We ran GGA-PBEsol on randomly distributed Si vacancies in Mo₃Si (Pm3̄n, No. 223) (12.0 defects per 100 lattice sites, i.e. 48% of the Si sublattice) and found that its g(E_F), electronic density of states per atom at the Fermi level is 0.71 states/(eV atom).
When H interstitial in amorphous In-Ga-Zn-O (In:Ga:Zn = 2:1:1) (mean value over samples) is calculated with HSE (remark: a learned potential made the glass; the activation energy is too high, to judge by measurements), the minimax barrier for long-range diffusion starting at the lowest-energy site, charge state +1 is 1.36 eV.